{"formula": "orthorhombic Ba2ZrTiO6", "sg": "Pmm2", "case": "-1% biaxial strain in the (001) plane", "xc": "PBEsol", "largest Ti–ligand distance in the first coordination shell [Å]": 2.038, "strain component in the direction normal to (001) [%]": 0.803}
{"formula": "orthorhombic HfTi3O8", "sg": "C222", "case": "-2% biaxial strain in the (001) plane", "xc": "PBEsol", "largest Ti–ligand distance in the first coordination shell [Å]": 2.026, "strain component in the direction normal to (001) [%]": 2.288}
{"formula": "TiVO4", "sg": "Pc", "case": "-2.25% uniaxial strain along [010]", "xc": "PBEsol", "largest Ti–ligand distance in the first coordination shell [Å]": 2.116, "average lateral strain [%]": 0.835}
{"formula": "TiTaC2", "sg": "P2/m", "case": "+0.75% uniaxial strain along [001]", "xc": "r2SCAN", "largest Ti–ligand distance in the first coordination shell [Å]": 2.228, "average lateral strain [%]": -0.162}
{"formula": "orthorhombic Ba3Ti2SnO9", "sg": "Cmmm", "case": "-3% biaxial strain in the (001) plane", "xc": "PBE", "largest Ti–ligand distance in the first coordination shell [Å]": 2.092, "strain component in the direction normal to (001) [%]": 2.351}
{"formula": "monoclinic Ba2TiOF6", "sg": "Cc", "case": "+1.5% uniaxial strain along [010]", "xc": "PBEsol", "largest Ti–ligand distance in the first coordination shell [Å]": 2.041, "average lateral strain [%]": -0.499}
{"formula": "monoclinic HfZr2TiO8", "sg": "Pm", "case": "-3% biaxial strain in the (001) plane", "xc": "PBEsol", "largest Ti–ligand distance in the first coordination shell [Å]": 1.989, "strain component in the direction normal to (001) [%]": 3.744}
{"formula": "ZrTi3Si4", "sg": "Pm", "case": "-3% uniaxial strain along [010]", "xc": "PBE", "largest Ti–ligand distance in the first coordination shell [Å]": 2.909, "average lateral strain [%]": 0.950}
{"formula": "monoclinic Ti2IrPtSi4", "sg": "Pm", "case": "+1% uniaxial strain along [010]", "xc": "PBE", "largest Ti–ligand distance in the first coordination shell [Å]": 2.791, "average lateral strain [%]": -0.321}
{"formula": "orthorhombic Pb2HfTiO6", "sg": "Pmm2", "case": "+0.75% uniaxial strain along [010]", "xc": "PBE", "largest Ti–ligand distance in the first coordination shell [Å]": 2.057, "average lateral strain [%]": -0.304}
{"formula": "baddeleyite-type TiO2", "sg": "P21/c", "case": "at 16 GPa", "xc": "PBEsol", "largest Ti–ligand distance in the first coordination shell [Å]": 2.048, "relative change in volume ΔV/V0 [%]": -7.424}
{"formula": "TiMo", "sg": "Cmmm", "case": "+0.5% uniaxial strain along [010]", "xc": "PBE", "largest Ti–ligand distance in the first coordination shell [Å]": 3.180, "average lateral strain [%]": -0.171}
{"formula": "orthorhombic ZrTi4N5", "sg": "Immm", "xc": "PBEsol", "largest Ti–ligand distance in the first coordination shell [Å]": 2.182}
{"formula": "monoclinic TiGeSi", "sg": "C2/c", "case": "+2% uniaxial strain along [001]", "xc": "PBE", "largest Ti–ligand distance in the first coordination shell [Å]": 2.859, "average lateral strain [%]": -0.402}
{"formula": "monoclinic ZrTi3O8", "sg": "Cm", "case": "+3% biaxial strain in the (010) plane", "xc": "PBEsol", "largest Ti–ligand distance in the first coordination shell [Å]": 2.206, "strain component in the direction normal to (010) [%]": -2.368}
{"formula": "monoclinic Ti4S7Te", "sg": "Pm", "case": "-2% biaxial strain in the (001) plane", "xc": "PBE+D3(BJ)", "largest Ti–ligand distance in the first coordination shell [Å]": 2.438, "strain component in the direction normal to (001) [%]": 1.483}
{"formula": "Sr2HfTiO6", "sg": "Pmm2", "case": "-1.5% biaxial strain in the (010) plane", "xc": "r2SCAN", "largest Ti–ligand distance in the first coordination shell [Å]": 2.110, "strain component in the direction normal to (010) [%]": 0.835}
{"formula": "orthorhombic TiWAl4", "sg": "Amm2", "case": "+1% uniaxial strain along [001]", "xc": "PBEsol", "largest Ti–ligand distance in the first coordination shell [Å]": 2.923, "average lateral strain [%]": -0.356}
{"formula": "TiMoH", "sg": "Cm", "case": "-2.4% biaxial strain in the (100) plane", "xc": "PBE", "largest Ti–ligand distance in the first coordination shell [Å]": 1.891, "strain component in the direction normal to (100) [%]": 1.760}
{"formula": "SrTiO3", "sg": "Imma", "case": "-2.4% biaxial strain in the (001) plane", "xc": "PBE", "largest Ti–ligand distance in the first coordination shell [Å]": 1.969, "strain component in the direction normal to (001) [%]": 1.541}
{"formula": "TiSiO4", "sg": "C2", "case": "+1% biaxial strain in the (100) plane", "xc": "PBE", "largest Ti–ligand distance in the first coordination shell [Å]": 1.823}
{"formula": "FeB-type TiSi", "xc": "PBE", "largest Ti–ligand distance in the first coordination shell [Å]": 2.769}
{"formula": "orthorhombic BaPbTi2O6", "sg": "Pmm2", "xc": "PBE", "largest Ti–ligand distance in the first coordination shell [Å]": 2.006}
{"formula": "Ti4FeS8", "sg": "C2/m", "case": "at 5 GPa", "xc": "r2SCAN", "largest Ti–ligand distance in the first coordination shell [Å]": 2.431, "relative change in volume ΔV/V0 [%]": -5.320}